Calculated properties

hybrid DFT (HSE06) predicts that an N vacancy with added F near the interface of SiO2 on the polar faces of GaN (1.3 Å into the GaN from interface 1, the Ga face, (0001), of GaN against SiO2) (remark: one site in one model; the defect moves or rebonds away from this site; includes a wider rearrangement of the stack; its rebonding leaves an atom further out short of a bond; its depth differs with its charge; an unsure charge correction; not checked against measurements) has a binding energy (positive if bound) relative to interstitial F 4.9 Å into the GaN (Fermi level at the VBM of GaN) of -0.03 eV.